GaN (gallium mononitride), arsenic-beryllium pair (As_N–Be_Ga), charge 0, spin 1/2, about Cs symmetry, nucleus: Ga with 3 N at 1.92 to 1.94 Å and 1 As at 2.30 Å, 2.3 Å from the atom with the most spin, mean of 2 alike | HSE06 hybrid DFT | ⁶⁹Ga nuclear quadrupole coupling eQV_zz/h 10.5 MHz | asymmetry parameter η 0.68 | atomic spin population (Voronoi partitioning) 0.018 electrons | atomic s spin population ρ_s (PAW sphere) -0.002 electrons | p contribution to the site's PAW-sphere spin magnetisation 0.004 electrons | d-orbital spin population in the atom's PAW sphere 0.006 electrons